First-principles data

Task: estimate the RPBE result for Rh self-diffusion in bulk fcc Rh (remark: the same calculation in r2SCAN missed its lab check).
Answer: formation energy of the Rh vacancy 1.69 eV and formation energy of the Rh self-interstitial 6.00 eV